Simulation summary

[r²SCAN] tetragonal CuAu4Zn5 (P4/mmm, #123): imaginary part of the interband dielectric function at 3 eV = 11, imaginary part of the interband dielectric function at 5 eV = 3.8